Computed values

Q: What does rev-vdW-DF2 give for an ordered monolayer of the amine C6H7N (R-NH2 → RNH2*, R = phenyl) on clean RuO2(110) surface (grafting density 3.4 molecules/nm², 2 per simulation cell) (remark: this kind of calculation missed its lab check; r2SCAN+rVV10's magnetism here may be an artefact; such tilts were far too large; without spin, though the layer may be magnetic)?
A: The mean tilt of the tails from the surface normal is 45 degrees.